methylated amorphous SiO₂ with 2.8 Si-CH₃/nm² and 1.4 OH/nm² (model of SiOCH), reaction Si(OH)(OtBu)3 → C12H27O4Si* + H* (by O-H scission, opening one of the surface's Si-O bonds; Si(OH)(OtBu)3 = tris(tert-butoxy)(hydroxy)silane), in-plane cell area 1.45 nm², pressure of the gas 10 Pa; transition-state theory on ωB97M-V//r²SCAN+rVV10 (remark: r2SCAN+rVV10 missed its lab check on sticking probabilities; a lower path may exist; one patch of a glass that a learned potential made; the slab may have a lower form; with estimated vibrations); log10 of the rate constant of the reaction from the adsorbed state in s⁻¹ (250 °C): -2.2
amorphous Si₃N₄ with surface densities of 4.3 NH₂ and 4.3 NH per nm², reaction N-H* + HfCl4 → N-HfCl3* + HCl at a full inhibitor layer of benzotriazole (bound by benzotriazole + NH2* → C6H4N3* + NH3; 3.4 per nm²), less one molecule per cell,, in-plane cell area 1.16 nm², pressure of the gas 10 Pa; transition-state theory on ωB97M-V//r²SCAN+rVV10 (remark: not checked against measurements; from a constrained structure, not a true saddle; its edge-sharing tetrahedra may be unusually reactive; one patch of a glass that a learned potential made; the slab has a lower form; with estimated vibrations); log10 of the rate constant of the reaction from the adsorbed state in s⁻¹ (250 °C): 0.6
amorphous HfO₂ with 6.7 OH per 100 Å² of surface, reaction Hf(NEtMe)4 → HfC12H32N4(H)* (in which the surface's O-H bond parts, with what it took from the surface in brackets; Hf(NEtMe)4 = tetrakis(ethylmethylamido)hafnium) at a full inhibitor layer of (dimethylamino)trimethylsilane (bound by SiMe3(NMe2) + H* → SiC3H9* + C2H7N; 2.5 per nm²), less one molecule per cell,, in-plane cell area 1.19 nm², pressure of the gas 10 Pa; transition-state theory on rev-vdW-DF2//r²SCAN+rVV10 (remark: not checked against measurements; crowded by its periodic images; one patch of a glass that a learned potential made; with estimated vibrations); log10 of the rate constant of the reaction from the adsorbed state in s⁻¹ (250 °C): 3.0